Calculated properties

a-SiCN:H with 21 at.% H (modeled as Si46N32C26H28), reaction Si-H + NH3 → Si-NH2 + H2 of one molecule with one Si-H bond, at one Si–H bond of length 1.49 Å chosen for a low saddle-point energy, with nearest neighbours 1 H and 3 C for the attacked atom and 1 Si for the leaving atom by r2SCAN+rVV10 (remark: the glass is a bond-switching model; this glass's gap and easiest reactions may be those of defects) => ZPE correction to the energy of the reactant complex (relative to the isolated molecule and pristine glass) 0.08 eV, reaction zero-point correction ΔZPE (vs. free gas and empty glass, by-product outgassed) -0.18 eV
Hf2Si2O5N2 in non-crystalline form, reaction Si-O + H2O → Si-OH + H-O of one molecule with one Si-O bond, one representative site, d(Si–O) = 1.59 Å, ∠Si–O–Si = 171°, attacked Si bound to 3 O + 1 N, leaving O to 2 Si by r2SCAN+rVV10 (remark: a learned potential made the glass; other bonds change too) => ZPE correction to the energy of the reactant complex (relative to the isolated molecule and pristine glass) 0.11 eV
a-SiO2 (normal density, bond-switching model), reaction Si-O + NH3 → Si-NH2 + H-O of one molecule with one Si-O bond, breaking one 1.63 Å bond, chosen for its low saddle-point energy, between an attacked Si with 4 O ligands and a leaving O linking 2 Si at an angle of 133° by r2SCAN+rVV10 (remark: the glass is a bond-switching model; other bonds change too) => ZPE correction to the energy of the reactant complex (relative to the isolated molecule and pristine glass) 0.15 eV
amorphous SiC:H dielectric whose H atomic fraction is 42% (represented by Si40C44H60), reaction Si-Si + H2 → Si-H + H-Si of one molecule with one Si-Si bond, at a 2.41 Å bond chosen as representative, where the Si under attack is bound to 3 C and 1 Si and the departing Si to 3 C and 1 Si, the latter's back bonds at 100°, 104° and 118° to the bond by r2SCAN+rVV10 (remark: the glass is a bond-switching model; other bonds change too; the molecule is no longer intact at the start) => ZPE correction to the energy of the reactant complex (relative to the isolated molecule and pristine glass) 0.27 eV